formula & symmetry & system & method & largest spin moment on one atom [μB] & energy relative to the unstrained cell [meV/atom] & mean in-plane stress, positive in tension [GPa] & experiment \\
\hline
KNaNiF$_4$ & #42 & biaxially strained by -1.5% in the (001) plane, cell otherwise fixed & PBE & 1.574 & 3.517 & -2.114 & - \\
hexagonal manganese telluride & - & +2.4% (0001) biaxial strain & PBE & 4.026 & 6.110 & 1.760 & unstrained MnTe (NiAs type, P63/mmc): ordered moment = 5 μB (for Mn) \\